Calculated properties

| compound | symmetry | case | functional | remark | result |
|---|---|---|---|---|---|
| SrMgAu2Ga2 intermetallic | P-3m1 | - | HSEsol+SOC | - | density of states within about 0.2 eV of the Fermi level 0.298 states/eV per atom |
| scandium gold nickel boride ScAu2NiB | P4/mmm | - | r²SCAN | - | density of states within about 0.2 eV of the Fermi level 0.548 states/eV per atom |
| hafnium titanium nitride Hf3TiN4 | Pmm2 | - | HSE06 | - | density of states within about 0.2 eV of the Fermi level 0.203 states/eV per atom |
| PtNiCuAl3 intermetallic | P3m1 | uniaxial strain ε = +2.4% along [1-100] | HSE06 | - | density of states within about 0.2 eV of the Fermi level 0.193 states/eV per atom; uniaxial stress, positive in tension 3.463 GPa |
| Cr3N | P6322 | -4.5% biaxial strain in the (0001) plane | GAM | - | density of states within about 0.2 eV of the Fermi level 0.977 states/eV per atom; energy relative to the unstrained cell 70.26 meV/atom; mean in-plane stress, positive in tension -25.56 GPa |
| Na2HgBi intermetallic | Cmcm | in the unit cell of Na2AuBi | r²SCAN | doubtful | density of states within about 0.2 eV of the Fermi level 0.372 states/eV per atom |
| IrB | Pnma | - | r²SCAN | - | density of states within about 0.2 eV of the Fermi level 0.104 states/eV per atom |
| Pt | I4/mmm | - | r²SCAN | - | density of states within about 0.2 eV of the Fermi level 1.097 states/eV per atom; mean Fermi velocity 6.726 10⁵ m/s |
| RbCO3 | R-3c | - | HSE06 | doubtful: the average over energy may be far from the value at the Fermi level itself, and can even change the other way | density of states within about 0.2 eV of the Fermi level 1.082 states/eV per atom |
| tungsten titanium carbide WTi3C4 | Pmm2 | - | r2SCAN+SOC | - | density of states within about 0.2 eV of the Fermi level 0.695 states/eV per atom |
| AgLaY intermetallic | Cmcm | in the unit cell of MgLaY | rev-vdW-DF2 | - | density of states within about 0.2 eV of the Fermi level 1.319 states/eV per atom |
| Al2In3Sb3As2 | R3m | at p = 1.5 GPa | r²SCAN | - | density of states within about 0.2 eV of the Fermi level 0.026 states/eV per atom |
| Ti2Bi intermetallic | I4/mmm | (100)-plane biaxial strain: +3% | TPSS | - | density of states within about 0.2 eV of the Fermi level 1.260 states/eV per atom |
| Ca2Ag intermetallic | I4/mmm | - | r2SCAN+D4 | - | density of states within about 0.2 eV of the Fermi level 0.823 states/eV per atom; mean Fermi velocity 4.671 10⁵ m/s |
| IrPd intermetallic | R-3m | - | HISS | - | density of states within about 0.2 eV of the Fermi level 0.721 states/eV per atom; mean Fermi velocity 7.162 10⁵ m/s |
| niobium boride NbB4 | P6_3/mmc | - | TM | - | density of states within about 0.2 eV of the Fermi level 0.271 states/eV per atom |